Calculations on CeCu2Si2 (I4/mmm) with r2SCAN yield a largest atom-resolved magnetic moment of 0.80 μ_B, a μ_0M_s of 0.00 T, an absolute DOS spin polarization at E_F of 0.0 % and an E(lowest non-FM order) − E(FM) of -7 meV per magnetic atom. When it is measured, the ordered moment is 0.1 μB (ThCr2Si2 type, for Ce, A-type, slight Si excess, spin-density wave, approximate).

With PBE, we obtain for alpha-gadolinium metaborate a largest atom-resolved magnetic moment of 6.83 μ_B, a μ_0M_s of 0.00 T and an E(lowest non-FM order) − E(FM) of 0.0 meV per magnetic atom.

With r2SCAN, we obtain for orthorhombic AsBaMnSb (Cmcm, #63) a largest atom-resolved magnetic moment of 4.00 μ_B, a μ_0M_s of 0.00 T, an absolute DOS spin polarization at E_F of 0.0 % and an E(lowest non-FM order) − E(FM) of -352.5 meV per magnetic atom.

With r2SCAN, we obtain for tetragonal AlMnPt2 (P4/mmm, #123) a largest atom-resolved magnetic moment of 4.10 μ_B, a μ_0M_s of 0.00 T, an absolute DOS spin polarization at E_F of 0.0 % and an E(lowest non-FM order) − E(FM) of -90 meV per magnetic atom.

With r2SCAN+rVV10, we obtain for orthorhombic P2S6V (Fdd2, #43) a largest atom-resolved magnetic moment of 1.15 μ_B, a μ_0M_s of 0.06 T and an E(lowest non-FM order) − E(FM) of 9 meV per magnetic atom.

With r2SCAN+U, we obtain for orthorhombic CdFe2LaO6 (Pmc21, #26) (remark: the magnetic order is undecided) a largest atom-resolved magnetic moment of 3.72 μ_B, a μ_0M_s of 0.00 T, an absolute DOS spin polarization at E_F of 0.0 % and an E(lowest non-FM order) − E(FM) of -27 meV per magnetic atom.

With r2SCAN, we obtain for cubic CN3V4 (Pm-3m, #221) a largest atom-resolved magnetic moment of 1.28 μ_B, a μ_0M_s of 0.00 T and an absolute DOS spin polarization at E_F of 0.0 %.

With r2SCAN, we obtain for tetragonal Eu2OSb2Sr2 (I4/mmm, #139) (remark: the magnetic order is undecided) a largest atom-resolved magnetic moment of 6.66 μ_B, a μ_0M_s of 0.79 T, an absolute DOS spin polarization at E_F of 97 % and an E(lowest non-FM order) − E(FM) of 0.0 meV per magnetic atom.